DFT results

LuCu₅ in No. 216, substitutional palladium impurity at the copper site (16-fold site), 1 in 20 by DFT-PBE -> cell length a 7.004 Å, mean distance between the dopant and its 16 nearest neighbours 2.942 Å, ΔV_atom/V_atom 0.355 %